1. wurtzite ZnO in P63mc, Si on Zn's site next to a vacancy of Zn, charge +2, spin 1, about Cs symmetry, nucleus: O with 4 Zn at 1.95 to 1.99 Å, 3.02 Å from the atom with the most spin, mean of 2 alike: HSE principal ¹⁷O hyperfine value (smallest in size) 0.80 MHz, principal ¹⁷O hyperfine value (middle in size) 0.82 MHz, principal ¹⁷O hyperfine value (largest in size) -8.79 MHz, core-polarization part of the isotropic ¹⁷O hyperfine coupling 2.67 MHz
2. dehydrated amorphous SiO2 surface exposing strained silicon atoms and bearing 1.4 free OH groups per square nanometer, surface Si atom (bonded to 3 O, and to N of the adsorbate; 1.4 Å below the adsorbate-free surface's top heavy atom) beside reacted Ta(NMe2)5 (split into C8H24N4Ta (on O) and C2H6N (on Si)), adsorption density 0.69 nm⁻²: r2SCAN on r2SCAN+rVV10 geometries (remark: one small patch, and a learned potential made the glass; the surface is metastable, as it has a lower form; other products may be lower) Bader charge of Si (ground state) 3.20 e, Bader charge of Si (with the core hole, counting its charge) 3.40 e
3. transition state of the gas-phase oxidative addition Ru(Me-amd)2(CO) + HCl → RuH(Me-amd)2Cl(CO), singlet path, step 1 of 2; Me-amd: N,N'-dimethylacetamidinate: ωB97X-D3(BJ) magnitude of the imaginary frequency 473 cm-1, total Hirshfeld charge on the first reactant's atoms -0.11 e
4. pristine (100) surface of TiN, reaction WCl5 → WCl4* + Cl* at a full inhibitor layer of aniline (bound by aniline → C6H6N* + ½ H2; 4.5 per nm²), less one molecule per cell,, surface cell area 1.78 nm²: optB88-vdW//r2SCAN+rVV10 (remark: not checked against measurements; from a constrained structure, not a true saddle) transition-state energy (relative to the separated reactants) -2.84 eV, shift of the transition-state energy by the inhibitor (inhibited less uninhibited surface, each at its best site) 1.62 eV
5. amorphous In-Ga-Zn oxide (In:Ga:Zn = 1:2:1), O atom (neighbours Ga at 1.89 Å (which has 4 O), Zn at 1.99 Å (4 O), Ga at 1.99 Å (4 O), In at 2.29 Å (5 O); 2.43 Å from the defect) at interstitial H (charge -1; as H on metal; nearest metals Ga at 1.7 Å, In at 2.1 Å, In at 2.4 Å, Zn at 2.8 Å and In at 3.0 Å): LAK ΔSCF on r2SCAN geometries (remark: not checked against measurements; a learned potential made the glass; usually not the lowest form at this charge; includes a lasting rearrangement of the glass; without the cell's charged background, about 0.2 eV higher per unit of positive charge) core-level O 1s binding-energy shift (relative to its element's mean in the defect-free film) -0.34 eV
6. transition state of the gas-phase ligand exchange Ru(MeCp)2 + AlH3 → RuH(MeCp) + AlH2(MeCp), step 1 of 2 along the singlet reaction coordinate: ωB97X-D3(BJ) Ru-C distance (bond that the reaction breaks) 2.16 Å, Ru-C Mayer bond order (bond that the reaction breaks) 1.59, Al-H distance (bond that the reaction breaks) 1.61 Å, Al-H Mayer bond order (bond that the reaction breaks) 0.75, Ru-H distance (bond that the reaction forms) 2.20 Å, Ru-H Mayer bond order (bond that the reaction forms) 0.19
7. amorphous-phase InGaZnO4, O atom (of a hydroxyl; neighbours Zn at 1.97 Å (which has 4 O), Zn at 2.15 Å (5 O), Ga at 2.18 Å (6 O); H at 0.983 Å; 0.98 Å from the defect) at interstitial H (charge -1; as a hydroxyl; nearest metals Zn at 2.5 Å, Ga at 2.6 Å, Ga at 2.6 Å, Zn at 2.7 Å and In at 3.0 Å): r2SCAN ΔSCF (remark: a learned potential made the glass; it may ionize in a larger cell; metals trap two of the electrons, and in HSE06 such forms are almost never as stable as charge +1; includes a lasting rearrangement of the glass; without the cell's charged background, about 0.2 eV higher per unit of positive charge) core-level O 1s binding-energy shift (relative to its element's mean in the defect-free film) 0.90 eV
8. rutile SnO2 in P42/mnm, no. 136, point defect Ga(Sn), charge 0, spin 1/2, about C2v symmetry, nucleus: Sn with 6 O at 2.05 to 2.09 Å, 4.75 Å from the atom with the most spin: PBEsol on HSE06 geometries (remark: the isotropic part lacks core polarization) isotropic ¹¹⁹Sn hyperfine coupling a 26.1 MHz, axial ¹¹⁹Sn hyperfine coupling b (A∥ = a + 2b) 0.42 MHz